{"formula": "diamond cubic Si", "sg": "Fd-3m", "case": "Zn on Si's site next to Zn on Si's site, charge 0, spin 1, about D3d symmetry, nucleus: Si with 4 Si at 2.36 Å, 2.36 Å from the atom with the most spin, mean of 6 alike", "xc": "r²SCAN on HSE06 geometries", "remark": "the ground state is unsure; probably depends on the cell's size", "net spin on the atom (in its Voronoi cell) [electrons]": 0.009}
{"formula": "4H-SiC", "sg": "P63mc", "case": "N on C's site next to a vacancy of Si, 4H polytype, charge -2, spin 1/2, on the hexagonal site of C and the quasi-cubic site of Si, about C1 symmetry, nucleus: Si with 4 C at 1.84 to 1.90 Å, 1.84 Å from the atom with the most spin", "xc": "hybrid DFT (HSE06)", "net spin on the atom (in its Voronoi cell) [electrons]": 0.015, "net s spin on the atom (in its PAW sphere) [electrons]": -0.003, "net p spin on the atom (in its PAW sphere) [electrons]": -0.008, "net d spin on the atom (in its PAW sphere) [electrons]": 0.013}
{"formula": "alpha-quartz SiO2", "sg": "P3221", "case": "C on Si's site next to F on O's site, charge 0, spin 1/2, about C1 symmetry, nucleus: Si with 4 O at 1.61 to 1.64 Å, 2.67 Å from the atom with the most spin", "xc": "PBEsol on HSE06 geometries", "net spin on the atom (in its Voronoi cell) [electrons]": 0.006}
{"formula": "monoclinic HfO2", "sg": "P21/c", "case": "interstitial Ti, charge +3, spin 1/2, about C1 symmetry, nucleus: Ti with 6 O at 1.89 to 2.67 Å and 2 Hf at 2.57 to 2.69 Å, part of the defect and with the most spin", "xc": "DD-PBE0 on HSE06 geometries", "net spin on the atom (in its Voronoi cell) [electrons]": 0.738}
{"formula": "beta-silicon nitride", "case": "zirconium on the silicon site (ZrSi), charge -1, spin 1/2, about Cs symmetry, nucleus: Si with 4 N at 1.67 to 1.74 Å, 3.25 Å from the atom with the most spin", "xc": "DD-PBE0 on HSE06 geometries", "net spin on the atom (in its Voronoi cell) [electrons]": 0.004}